DFT results

the reaction Ir(MeCp)(chd)* → Ir(MeCp)* + chd* on Ir(211) precovered with 7.7 O per nm², 1.82 nm² cell, chd: 1,3-cyclohexadiene / optB88-vdW//rev-vdW-DF2 (remark: the same calculation in rev-vdW-DF2 missed its lab check on clean surfaces' barriers; an adsorbate's ring lies on the surface, and has nearly left its metal; an adsorbed state may be short-lived; the barrier may be far too high, as the path may not begin at the reactant's lowest pose; DFT didn't follow the whole path) / Ea from the adsorbed reactant: 0.65 eV
NH3* → NH2* + H* on Mo(321) precovered with 14.4 NH/nm², 1.11 nm² cell / RPBE//rev-vdW-DF2 (remark: the search may have missed a lower arrangement of the layer) / Ea from the adsorbed reactant: 0.61 eV / ETS − E(separately adsorbed products): 1.82 eV / ΔEa,app (covered − clean), with gas-phase reference states: 0.49 eV
elementary step cyclo[C(CHCO)CHCHCHCH]* → cyclo[C(CH)CHCHCHCH]* + CO* over Rh(100) / rev-vdW-DF2 (remark: this method missed its lab check) / Ea from the adsorbed reactant: 0.54 eV
reaction Ru(C6H6)(chd)* → Ru(chd)* + C6H6* on Ru(10-15) precovered with 5.9 O per nm², 1.69 nm² cell, chd: 1,3-cyclohexadiene / r²SCAN+rVV10//rev-vdW-DF2 (remark: the same calculation in rev-vdW-DF2 missed its lab check on clean surfaces' barriers; the layer rearranges into a higher form than its reference, and a lower one may exist; an adsorbate's ring lies on the surface, and has nearly left its metal; the search may have missed a lower arrangement of the layer) / Ea from the adsorbed reactant: 0.35 eV
the reaction Ru(Me-amd)2(CO)2* → Ru(CH3NC(CH3)NCH2)(Me-amd)(CO)2* + H* on Al-terminated RuAl(100) precovered with 1.9 Me-amd per nm², 1.61 nm² cell, Me-amd: N,N'-dimethylacetamidinate / RPBE//rev-vdW-DF2 (remark: the reactant is unbound in this method, so this means little) / Ea from the adsorbed reactant: 1.24 eV
the reaction Ni(acac)2* → Ni(acac)* + acac* on Al/Ni-terminated NiAl(110) precovered with 21.9 Ni per nm², 1.64 nm² cell, acac: acetylacetonate / optB88-vdW//rev-vdW-DF2 (remark: the same calculation in rev-vdW-DF2 missed its lab check on clean surfaces' barriers; the program warned about an electronic state; only an estimate, as no saddle converged) / Ea from the adsorbed reactant: 0.85 eV